Calculated properties

Formula  Space group  Method  Remark  Maximum local magnetic moment [μB]  Saturation magnetization [T]  Magnetic energy difference ΔE = E$_{other}$ − E$_{FM}$ (lowest-energy other order) [meV per magnetic atom]
iron pyroborate  P$\bar{1}$, No. 2  r2SCAN  -  3.38  0.00  -7
In$_8$Ru(PF$_6$)$_7$F$_6$  P$\bar{1}$, No. 2  r2SCAN  the magnetic order is undecided  1.54  0.04  0.0